Simulation summary

[SOGGA] MgGa2S4 [P-42m]: formation energy = -0.87 eV per atom
[optB88-vdW] w-boron nitride [P63mc, no. 186]: wavenumber of the lowest-lying optical phonon at the Brillouin zone centre (negative if imaginary) = 471.8 cm^-1
[GGA-PBEsol] monoclinic Rb2TlCO3F [P21/m, no. 11]: max. Γ phonon freq. (computed cell) = 1438 cm^-1
[MACE-MPA-0 (machine-learned potential)] orthorhombic ordered BaS0.2Se0.8 [Immm, no. 71]: formation energy = -2.06 eV per atom
[SevenNet-l3i5 (machine-learned potential)] NbNi6Ga [P-6m2]: G_Hill = 63.27 GPa, isotropic Young's modulus in the Voigt–Reuss–Hill (VRH) scheme = 172.7 GPa, C11 = 305.5 GPa, C12 = 176.0 GPa, C13 = 154.7 GPa, C33 = 338.2 GPa
[GGA-PBEsol] cubic YScCdAg [F-43m, no. 216] (remark: without LO-TO splitting): top zone-centre optical mode = 169 cm^-1
[HSE06] cubic lithium tetraselenophosphate [P-43m, no. 215]: V/N = 31.1 Å3/atom
[MACE-MPA-0 (machine-learned potential)] IrPt3 [P4/mmm]: V/N = 15.3 Å3/atom